Q: What does MACE-MPA-0 (machine-learned potential) give for SnSiO4 (#4) (+4.5% axial strain along [010] at fixed cross-section) (remark: doubtful: it relaxed to a cell whose proportions differ from the given one's by over 8%)?
A: The uniaxial stress, positive in tension is 3.125 GPa.